Calculated properties

| formula | space group | system | functional | remark | result |
|---|---|---|---|---|---|
| YF3(010) | - | top Y atom (originally bonded to 8 F) carrying 1 CH3 (the surface has 1 F fewer), 1.66 nm² cell | r2SCAN+rVV10 | - | Bader charge of the Y atom 2.37 e; total ligand charge from Bader analysis -0.67 e; outward movement of the Y atom 0.00 Å; length of the shortest bond between Y and a surface atom 2.24 Å; number of bonds still linking the Y atom to the surface 7 |
| alpha-GeTe | R3m | Y on Ge's site | r2SCAN+rVV10 | - | net atomic charge of Y from Bader analysis, defect charge state +1 1.81 e |
| fluorine-terminated bixbyite-type Y2O3(111) with a F surface density of 3.1 nm⁻² | - | top Y atom (originally bonded to 3 O and 3 F) carrying 2 Cl (the surface has 2 F fewer), 1.94 nm² slab cell | r2SCAN+rVV10 | a state may be metastable | Bader charge of the Y atom 2.19 e; total ligand charge from Bader analysis -1.58 e; outward movement of the Y atom 0.00 Å; length of the shortest bond between Y and a surface atom 2.16 Å; number of bonds still linking the Y atom to the surface 4 |
| α-Al2O3 | - | Y substituting for Al | r²SCAN | - | net atomic charge of Y from Bader analysis, defect charge state 0 2.18 e |
| GeSi3 | P-4m2 | Y on Si's site, an ordered alloy, on the 2g site with 2 Si + 2 Ge neighbours at a mean 2.38 Å | r²SCAN | may be far off, from a poor partition | net atomic charge of Y from Bader analysis, defect charge state +1 1.61 e; net atomic charge of Y from Bader analysis, defect charge state 0 1.59 e; net atomic charge of Y from Bader analysis, defect charge state -1 1.70 e |
| B-Ta2O5 | - | Y substituting for Ta | r²SCAN | - | net atomic charge of Y from Bader analysis, defect charge state 0 2.27 e; net atomic charge of Y from Bader analysis, defect charge state -2 2.27 e |